| Compound | Space group | Case | Method | Remark | Formation energy [eV] |
|---|---|---|---|---|---|
| TiNbGaC | #187 | neutral C_{i} defect, 32-atom cell, from the pure elements | HSE06 hybrid DFT | doubtful: it includes the strain energy of another functional's geometry | 2.64 |
| monazite-type LaAsO4 | P21/c | neutral O vacancy (site 4 of 4), 24-atom cell, from the pure elements | SevenNet-0 (machine-learned potential) | - | 2.10 |
| Nb6Mo5Co | #12 | neutral Co_{Nb} defect (next to 1 Co and 7 Mo), 24-atom cell, from the pure elements | HSE06 hybrid DFT | doubtful: it includes the strain energy of another functional's geometry | -0.05 |
| ε-Ni3N | - | neutral V_{N} defect, 24-atom cell, N-rich | DFT (PBEsol) | - | 0.87 |